DFT results

Compound, Space group, System, Method, Result
Ti₂₄CdBa₁₅O₆₄, Cm, -, r²SCAN, magnetization M 0.00 Bohr magnetons per atom
CoZr₂Si₂, C2/m, -, r²SCAN+rVV10, formation energy per atom -0.91 eV/atom
Mg₂BaCl₆, P-31m, -, r²SCAN+rVV10, bulk modulus B 35 GPa
VCr₂Mg₂₈CaO₃₂, Fmm2, -, HSE06, volume 9.6 Å^3/atom
Zr3GeN2, P63/mmc, (10-12) surface, r²SCAN, surface energy σ 1.66 J/m2
Rh₂ScSi, Cmcm, -, r²SCAN, magnetization M 0.00 Bohr magnetons per atom
(112)-oriented Mn₂WB₄ surface, Immm, -, r²SCAN, r²SCAN adsorption energy E_ads of molecularly adsorbed H₂ -0.44 eV
actinium(III) oxide, Ia-3, -, r²SCAN, ionisation energy of a hydrogen-like donor 37.9 meV; donor Bohr radius 12.7 Å; ε_static (point-charge screening) 14.7
BiAsTe₃, Pnma, -, r²SCAN+D4, calculated band gap 0.83 eV
BiInS2, R-3m, -, HSE06, calculated band gap 0.00 eV
K2RuONBr5, Pnma, -, r²SCAN+rVV10, magnetization M 0.00 Bohr magnetons per atom
GaMoO4, C2/m, -, r²SCAN+U+rVV10, shear modulus μ 121 GPa; Young's modulus of elasticity 312 GPa